Computed values

Within r2SCAN+rVV10, titanium tantalum selenide (TiTaSe<sub>4</sub>) [P2/m] is found to have a Ti 3d partial density of states at the Fermi level per eV per Ti atom of 0.85, a Ta 5d partial density of states at the Fermi level per eV per Ta atom of 0.81 and a Se 4p partial density of states at the Fermi level per eV per Se atom of 0.12.
Within DFT-r2SCAN, the La-Co-Ru compound La<sub>2</sub>CoRu<sub>2</sub> [Immm] is found to have a La 5d partial density of states at the Fermi level per eV per La atom of 0.49, a La 4f partial density of states at the Fermi level per eV per La atom of 0.053, a Co 3d partial density of states at the Fermi level per eV per Co atom of 0.98 and a Ru 4d partial density of states at the Fermi level per eV per Ru atom of 0.60.
Within DFT-r2SCAN, Zr<sub>3</sub>PdPt<sub>2</sub>ZnGa<sub>2</sub> [Amm2] is found to have a Zr 4d partial density of states at the Fermi level per eV per Zr atom of 0.49, a Pd 4d partial density of states at the Fermi level per eV per Pd atom of 0.11, a Pt 5d partial density of states at the Fermi level per eV per Pt atom of 0.14, a Zn 3d partial density of states at the Fermi level per eV per Zn atom of 0.006, a Ga 4s partial density of states at the Fermi level per eV per Ga atom of 0.021 and a Ga 4p partial density of states at the Fermi level per eV per Ga atom of 0.24.
NbCuP2 [Pnma] was studied in DFT-r2SCAN, where its Nb 4d partial density of states at the Fermi level per eV per Nb atom equals 0.60, its Cu 3d partial density of states at the Fermi level per eV per Cu atom equals 0.16 and its P 3p partial density of states at the Fermi level per eV per P atom equals 0.25.
Within DFT-r2SCAN, the Ir-Al compound Ir<sub>2</sub>Al<sub>5</sub> [P6<sub>3</sub>/mmc] is found to have an Ir 5d partial density of states at the Fermi level per eV per Ir atom of 0.093 and an Al 3p partial density of states at the Fermi level per eV per Al atom of 0.063.
Within DFT-r2SCAN, the Zr-Os-Cu compound Zr<sub>3</sub>OsCu [Cmcm] is found to have a Zr 4d partial density of states at the Fermi level per eV per Zr atom of 0.92, an Os 5d partial density of states at the Fermi level per eV per Os atom of 0.28 and a Cu 3d partial density of states at the Fermi level per eV per Cu atom of 0.18.
Within DFT-r2SCAN, CrCo2 [Cmcm] is found to have a Cr 3d partial density of states at the Fermi level per eV per Cr atom of 0.53 and a Co 3d partial density of states at the Fermi level per eV per Co atom of 0.64.
lanthanum palladium platinum germanide (La<sub>2</sub>Pd<sub>3</sub>PtGe<sub>4</sub>) [P-4m2] was studied in DFT-r2SCAN, where its La 5d partial density of states at the Fermi level per eV per La atom equals 0.77, its La 4f partial density of states at the Fermi level per eV per La atom equals 0.097, its Pd 4d partial density of states at the Fermi level per eV per Pd atom equals 0.29, its Pt 5d partial density of states at the Fermi level per eV per Pt atom equals 0.51, its Ge 4s partial density of states at the Fermi level per eV per Ge atom equals 0.057 and its Ge 4p partial density of states at the Fermi level per eV per Ge atom equals 0.47.
Within r2SCAN+rVV10, michenerite (BiPdTe) is found to have a Bi 6s partial density of states at the Fermi level per eV per Bi atom of 0.067, a Bi 6p partial density of states at the Fermi level per eV per Bi atom of 0.32, a Pd 4d partial density of states at the Fermi level per eV per Pd atom of 0.36, a Te 5s partial density of states at the Fermi level per eV per Te atom of 0.033 and a Te 5p partial density of states at the Fermi level per eV per Te atom of 0.53.
the La-Pd-Au compound LaPd<sub>4</sub>Au [Cmmm] was studied in DFT-r2SCAN, where its La 5d partial density of states at the Fermi level per eV per La atom equals 0.25, its La 4f partial density of states at the Fermi level per eV per La atom equals 0.035, its Pd 4d partial density of states at the Fermi level per eV per Pd atom equals 0.44 and its Au 5d partial density of states at the Fermi level per eV per Au atom equals 0.11.
Within DFT-r2SCAN, cerium praseodymium neodymium nitride (Ce<sub>3</sub>Pr<sub>2</sub>NdN<sub>6</sub>) [C2/m] is found to have a Ce 5d partial density of states at the Fermi level per eV per Ce atom of 0.16, a Ce 4f partial density of states at the Fermi level per eV per Ce atom of 1.47, a Pr 5d partial density of states at the Fermi level per eV per Pr atom of 0.37, a Nd 5d partial density of states at the Fermi level per eV per Nd atom of 0.35 and a N 2p partial density of states at the Fermi level per eV per N atom of 0.037.
Within DFT-r2SCAN, the Sc-Pd-Ag compound ScPd<sub>9</sub>Ag<sub>2</sub> [P4/mmm] is found to have a Sc 3d partial density of states at the Fermi level per eV per Sc atom of 0.18, a Pd 4d partial density of states at the Fermi level per eV per Pd atom of 0.99 and an Ag 4d partial density of states at the Fermi level per eV per Ag atom of 0.063.
the Ca-Cu-Al compound Ca<sub>3</sub>Cu<sub>2</sub>Al<sub>2</sub> [Pbcm] was studied in DFT-r2SCAN, where its Ca 3d partial density of states at the Fermi level per eV per Ca atom equals 0.42, its Cu 3d partial density of states at the Fermi level per eV per Cu atom equals 0.10 and its Al 3p partial density of states at the Fermi level per eV per Al atom equals 0.68.
ScZrFeIr [F-43m] was studied in DFT-r2SCAN, where its Sc 3d partial density of states at the Fermi level per eV per Sc atom equals 0.17, its Zr 4d partial density of states at the Fermi level per eV per Zr atom equals 0.24, its Fe 3d partial density of states at the Fermi level per eV per Fe atom equals 0.45 and its Ir 5d partial density of states at the Fermi level per eV per Ir atom equals 0.16.
Ta6RhIr5 [Immm] was studied in DFT-r2SCAN, where its Ta 5d partial density of states at the Fermi level per eV per Ta atom equals 0.86, its Rh 4d partial density of states at the Fermi level per eV per Rh atom equals 0.37 and its Ir 5d partial density of states at the Fermi level per eV per Ir atom equals 0.36.
Within DFT-r2SCAN, the Ti-W-Cr compound TiW<sub>5</sub>Cr<sub>6</sub> [Immm] is found to have a Ti 3d partial density of states at the Fermi level per eV per Ti atom of 0.34, a W 5d partial density of states at the Fermi level per eV per W atom of 0.16 and a Cr 3d partial density of states at the Fermi level per eV per Cr atom of 0.46.